First-principles data

Task: estimate the DFT-r2SCAN result for TlGa(SeO4)2 [No. 150].
Answer: ΔE_f -1.0 eV per atom